First-principles data

| crystal | symmetry | system | functional | remark | result |
|---|---|---|---|---|---|
| Ba2BiAsO6 | Fm-3m | - | DFT (LDA) | - | Debye temperature (elastic) 422.0 K |
| Ni3Pd2Co2 | Imm2, No. 44 | - | EAM (force field) | - | volume per atom 12.3 Å³ per atom |
| MoRePSb3 | Cm, No. 8 | - | MACE-MPA-0 (machine-learned potential) | - | shear modulus (VRH average) 49.62 GPa; Hill-averaged Young's modulus 130.1 GPa; ν_VRH 0.311; polycrystalline longitudinal elastic wave velocity vl 4.321 km s⁻¹; polycrystalline transverse sound velocity 2.261 km s⁻¹; Debye temperature (elastic) 280.5 K |
| Ga3Np | P4/mmm, No. 123 | - | DFT-r2SCAN | not the ground state | magnetic moment 0.00 μB per atom |
| Mg6Cr | Fm-3m, No. 225 | - | DFT-r2SCAN | not the ground state | highest spin moment of any atom 3.916 μB; ν_VRH 0.323 |
| Au2NiPd3 | P4/mmm, No. 123 | ferromagnetic order | BLYP | - | magnetic moment 0.22 μB per atom |
| Zn2Hg2BeS5 | C2221, No. 20 | - | DFT-PBEsol | - | average electron effective mass 0.14 m_e |
| WNi4Al | F-43m | - | HSE03 | doubtful | magnetic moment 0.28 μB per atom |